Simulation summary

| formula | symmetry | case | method | Drude plasma frequency [eV] |
|---|---|---|---|---|
| ordered W0.5Mo0.5 | Cmmm | - | r²SCAN, from the optical spectrum | 7.94 |
| ThCoSn | P-62m | - | r²SCAN+rVV10, from the optical spectrum | 2.15 |
| alpha-Sr2CrO4 | I4/mmm | - | r²SCAN, from the optical spectrum | 1.73 |
| Cu3TiTe4 | P-43m | wavelength: 633, thickness: 10 | PBEsol, from the optical spectrum | 2.46 |
| ScHfN2 | I41/amd | - | r²SCAN, from the optical spectrum | 6.78 |
| Cr3MnGa2 | P4mm | - | r²SCAN, from the optical spectrum | 2.89 |
| BiRe2O6 | C2/c | - | r²SCAN, from the optical spectrum | 2.42 |
| ZrPd6Cu | P4/mmm | - | r²SCAN, from the optical spectrum | 4.33 |
| Ag3BiSe4 | C2/m | - | r²SCAN+rVV10, from the optical spectrum | 3.61 |
| ZrSnTe | P4/nmm | - | r²SCAN, from the optical spectrum | 2.28 |
| La2Pd4GaGe3 | P-4m2 | - | r²SCAN, from the optical spectrum | 4.29 |
| Y12MgNi6 | Im-3 | - | r²SCAN, from the optical spectrum | 1.43 |
| ScPtGe | Pnma | - | r²SCAN, from the optical spectrum | 4.00 |
| L10 PdZn | - | - | r²SCAN, from the optical spectrum | 7.43 |
| TaNi4Al3 | P4/mmm | - | r²SCAN, from the optical spectrum | 4.38 |
| PaZrTc2 | Fm-3m | - | r²SCAN, from the optical spectrum | 5.51 |